| crystal | symmetry | case | theory | remark | result |
|---|---|---|---|---|---|
| Zr₂Nb₂C₃ | No. 12 | (311̄) slab | PET-MAD, on structures that it relaxed and DFT didn't | on (31−1), O nearest to Nb and Zr, H to Zr | barrier to splitting adsorbed H2O by a learned potential, which relaxed the structures 0.25 eV; transition-state energy for splitting H2O by a learned potential, which relaxed the structures -0.65 eV |
| MoIr₃ | No. 194 | (0001) slab | BEEF-vdW, on RPBE's structures | - | adsorption energy of H by BEEF-vdW -0.36 eV; adsorption energy of OH by BEEF-vdW -0.36 eV; adsorption energy of H less that of OH by BEEF-vdW 0.00 eV |